DFT results

bare C54-TiSi2(001), surface Ti atom (bonded to 8 Si, and to N of the adsorbate; level with the adsorbate-free surface's top heavy atom) beside intact adsorbed NF3, coverage 0.64 per nm² by r²SCAN+rVV10 (remark: the thin slab distorts; the surface is metastable, as it has a lower form; at best metastable, as a reacted form is lower) => shortest bond length Ti-Si 2.54 Å, longest bond length Ti-Si 2.89 Å, bond length Ti-N (to the adsorbate) 2.37 Å